DFT results

DFT (r2SCAN) run on LaPd2Sb2 (102) surface (space group No. 129) finished: work function = 3.97 eV
DFT (r2SCAN) run on ZrZnGe (102) surface (space group No. 62) finished: work function = 4.51 eV
DFT (PBEsol) run on W2Co3Ge (11-20) surface (space group No. 194), non-spin-polarized finished: work function = 4.60 eV
DFT (r2SCAN) run on Co3Be2Al (11-21) surface (space group No. 164), non-spin-polarized finished: work function = 4.49 eV